First-principles data

PET-OMAD-S (machine-learned potential) run on Ir₄P₄TeSe₃ in R3, no. 146 finished: lowest optical phonon at the zone centre (negative if imaginary) = 113.5 cm⁻¹
PET-OMat-S (machine-learned potential) run on In4GaP4As in I-4m2, at 0.5 GPa finished: lowest optical phonon at the zone centre (negative if imaginary) = 47.73 cm⁻¹
DFT (PBEsol) run on GaIrCaSi in R3m, no. 160 finished: lowest optical phonon at the zone centre (negative if imaginary) = 129.2 cm⁻¹, resistivity from phonons at 300 K (in the basal plane) = 17.93 μΩ cm, resistivity from phonons at 300 K (along c) = 42.29 μΩ cm, electron-phonon coupling constant λ = 0.556, electrons' mean free path at 300 K = 5.617 nm
PET-OMat-S (machine-learned potential) run on VTi₂Ta₂N₅ in P6̄m2, no. 187 finished: lowest optical phonon at the zone centre (negative if imaginary) = 77.57 cm⁻¹
DFT (r2SCAN) run on PtAu2Zn3 in P4/mmm finished: lowest optical phonon at the zone centre (negative if imaginary) = 45.46 cm⁻¹
MACE-MPA-0 (machine-learned potential) run on K2TaRuO6 in Fm-3m finished: lowest optical phonon at the zone centre (negative if imaginary) = 140.4 cm⁻¹
PET-OMat-S (machine-learned potential) run on Zn₂MgSe₂Te in Imm2, no. 44 finished: lowest optical phonon at the zone centre (negative if imaginary) = 54.33 cm⁻¹
DFT (PBEsol) run on Fr₆Se₂IBr in P6̄m2, no. 187, -1% isotropic strain within the (0001) plane finished: lowest optical phonon at the zone centre (negative if imaginary) = -30.31 cm⁻¹, mean electronic relative permittivity = 3.611, long-wavelength refractive index (mean over directions) = 1.900
hybrid DFT (HSE06) run on AlGeTe₂ in R3̄m, no. 166 finished: lowest optical phonon at the zone centre (negative if imaginary) = 48.11 cm⁻¹
hybrid DFT (HSE06) run on AlIn₄P₄Sb in Imm2, no. 44, ε = +1.5% along [010], all other strain components zero finished: lowest optical phonon at the zone centre (negative if imaginary) = 42.69 cm⁻¹
DFT (r2SCAN) run on AgKSe in P4/nmm, no. 129, +1.8% shear deformation between [001] and [110] finished: lowest optical phonon at the zone centre (negative if imaginary) = 41.60 cm⁻¹
DFT (PBEsol) run on Nb3Rh in Pm-3n, -2% biaxial strain in the (111) plane finished: lowest optical phonon at the zone centre (negative if imaginary) = 105.8 cm⁻¹
PET-MAD-S 1.6 (machine-learned potential) run on Si5C4Ge in I-4m2 finished: lowest optical phonon at the zone centre (negative if imaginary) = 114.9 cm⁻¹
DFT (PBEsol) run on carbon dioxide in C2, no. 5 finished: lowest optical phonon at the zone centre (negative if imaginary) = 145.5 cm⁻¹, mean electronic relative permittivity = 2.791, long-wavelength refractive index (mean over directions) = 1.671 [experiment: CO2 (solid, Pa-3): refractive index = 1.41 (at 589 nm)]
DFT (r2SCAN) run on SnAgNaMgS₄ in I4̄, no. 82, +0.8% strain applied along the [001] axis finished: lowest optical phonon at the zone centre (negative if imaginary) = 50.34 cm⁻¹, mean electronic relative permittivity = 4.764, long-wavelength refractive index (mean over directions) = 2.183
DFT (r2SCAN) run on AlCuSi₂O₆ in R32, no. 155 finished: lowest optical phonon at the zone centre (negative if imaginary) = -323.3 cm⁻¹